Calculated properties

Compound  Space group  System  Method  Remark  Result
amorphous InGaZnO4  -  O atom (neighbours Ga at 1.91 Å (which has 5 O), In at 2.16 Å (5 O), In at 2.17 Å (5 O), In at 2.22 Å (6 O)), defect-free, quenched sample 4  HSE06 ΔSCF on r2SCAN geometries  not checked against measurements; a learned potential made the glass  O 1s core-level shift (CLS) from the mean O binding energy in the pristine film 0.16 eV
α-quartz SiO2  P3221  C on Si's site next to interstitial Na, charge 0, C1 symmetry, local vibrational mode: the 2nd highest of 2, in a phonon gap  r2SCAN  may lie within the host's longitudinal optical band  normalised kinetic energy distribution (KED) weight of the Si atom contributing 3rd most to the mode out of 3 nearby 0.06; angle between the c axis and the displacement of the defect C atom 59 deg